Computed values

- hexagonal Ru (space group #194), freestanding 3.05 nm (10-10) film, conduction along [0001] at 300 K, 26 layers of atoms, each face ending in Ru and cut 0.78 Å above the layer beneath: RPBE on rescaled r2SCAN geometries (remark: not checked against measurements; functionals differ widely on its moments) Sharvin conductance per unit width 46.1 G₀/nm, area-normalized ballistic conductance 1.16 ×10¹⁵ S/m², area-normalized ballistic conductance relative to bulk 0.703, (σ/τ)/(σ/τ)_bulk at equal constant τ 0.503, percentage of ballistic conductance carried by majority-spin electrons 51 %
- near-interface O vacancy in SiO₂/GaN(1-100), distance to interface 2 = 1.4 Å, in a-SiO₂, Si coordination number 2: hybrid DFT (HSE06) (remark: one site in one model; a metastable level; this method missed its lab check; includes rebonding) vertical charge transition level above the GaN VBM (charge +1 → +2) 0.35 eV, lattice relaxation energy following the vertical +1 → +2 transition 1.67 eV, mass-weighted structural difference between the equilibrium geometries in charge states +2 and +1 6.8 amu^½ Å
- amorphous oxide with a metal composition of In:Ga:Zn = 3:1:1, O atom (bonded to 4 In; 3.00 Å from the defect) at interstitial H (charge -1; as a hydroxyl; nearest metals In at 2.4 Å, In at 2.5 Å, In at 2.9 Å, Ga at 2.9 Å and Ga at 3.3 Å): DFT (r2SCAN) (remark: not checked against measurements; a learned potential made the glass; metals trap two of the electrons, and in HSE06 such forms are almost never as stable as charge +1; without the cell's charged background, about 0.2 eV higher per unit of positive charge; with the core hole its sign may differ) initial-state chemical shift of the O 1s binding energy from its mean in the defect-free film -0.06 eV, O 1s binding energy shift in the initial-state approximation, relative to the same atom without the defect -0.24 eV
- diamond cubic Si (space group #227), Ca interstitial, spin state with total moment 1 μB for defect charge +1 and 2 μB for defect charge 0: HISS (remark: the spin is unsure; depends on the cell's size; such barriers missed their lab check, and real ones can be far lower) ΔE_b for e⁻ capture (Marcus), initial charge state +1 0.01 eV
- 1L MoS₂, oxygen-for-sulfur substitution, 8.6 atoms/nm², 1.40 nm² supercell: HSE06//r2SCAN+rVV10 change in the vacuum level from the unmodified surface, with potentials aligned deep in the slab 1.17 eV
- clean monoclinic ZrO₂(-111) surface, surface O atom (bonded to H and 2 Zr; 0.1 Å above the adsorbate-free surface's top heavy atom) beside reacted HBr (split into Br (on Zr) and H (on O)), surface coverage 0.75 nm⁻²: r2SCAN+rVV10 (remark: other products may be lower) d(O–H) 0.97 Å, min. O-Zr bond distance 2.17 Å, largest bond length d(O–Zr) 2.19 Å
- ZB InP, P vacancy, charge state +2, total spin 1/2, approximate point group C3v: PBEsol on HSE06 geometries (remark: this charge is never the stable one) total spin population on the In atoms 0.69 electrons, total spin population on the P atoms 0.31 electrons
- amorphous oxide with a metal composition of In:Ga:Zn = 2:1:1, In atom (bonded to 6 O; to 5 O without the defect; 2.90 Å from the defect) at interstitial H (charge -1; as a hydroxyl; nearest metals Zn at 2.4 Å, Ga at 2.9 Å, In at 2.9 Å, In at 2.9 Å and In at 3.0 Å): LAK on r2SCAN geometries (remark: such values missed their lab check, which had only other elements; a learned potential made the glass; it may ionize in a larger cell; metals trap two of the electrons, and in HSE06 such forms are almost never as stable as charge +1) ¹¹⁵In quadrupolar coupling constant C_Q -306 MHz
- wurtzite BeO (space group P63mc), interstitial Si: hybrid DFT (HSE06) (remark: a lower state may be missing; the host's gap may be too narrow; this method missed its lab check) double acceptor level (1-/2-) above E_v 7.14 eV, double acceptor level (1-/2-) below E_c 2.42 eV
- Be and Si co-doped wurtzite GaN (16.7% and 16.7% of cation sites, respectively), zero stress, one Ga₃₂Be₈Si₈N₄₈ special quasirandom structure (SQS), single-domain: hybrid DFT (HSE06) (remark: not checked against measurements) e33 0.62 C/m2, e31 -0.23 C/m2, e15 -0.16 C/m2, e31,f -0.37 C/m2
- SiF₃(CH₃) + H₂O reaction yielding CH₄ + SiF₃(OH) in water, 1 molar in pure water, molecules treated as undissociated, explicit solvent omitted: PBE0-D3(BJ)/SMD//B3LYP-D4 (remark: checked against only a few measurements) ΔG_rxn at 25 °C -76.2 kJ/mol
- the gas-phase reaction SbMe2(NMe2) → SbMe2 + NMe2: CCSD(T)//PBE0-D3(BJ) (remark: not checked against measurements) DH_298 (bond dissociation enthalpy) 225.6 kJ/mol